{"compound": "BaAg2CuF8", "space_group": "I-4", "method": "DFT (PBEsol)", "cell volume per atom [Å³ per atom]": 13.7}
{"compound": "GeI3", "space_group": "R-3", "method": "rev-vdW-DF2", "cell volume per atom [Å³ per atom]": 41.8}